Compound; System; Theory; r(N-Y) at the TS, bond formed [Å]; r(H-O) at the TS, bond formed [Å]; r(H-N) at the TS, bond broken [Å]; ω_imag at the TS, lower bound on its absolute value [cm-1]
clean Y₂O₃(111), bixbyite (D5_3) structure; ligand transfer O* + Hacnac → O-H* + acnac* (acnac = 4-iminopent-2-en-2-olate), which hands acnac to a top Y atom (originally bonded to 5 O), 1.94 nm² cell; r²SCAN+rVV10; 4.30; 1.37; 1.16; 446